| formula | case | functional | remark | most negative thermodynamically stable charge state [e] |
|---|---|---|---|---|
| gallium nitride GaN | P-Be pair (P_{N}–Be_{i}) | HSE06 | the host may rearrange around P_N–Be_i(0); shallow levels aren't counted | 0 |